MoS2, sheet, under an in-plane biaxial strain of +1.6%
functional: PET-OMAD-S (machine-learned potential)
E(ε) − E(0): 7.245 meV atom⁻¹
mean in-plane 2D stress (positive = tensile): 2.478 N/m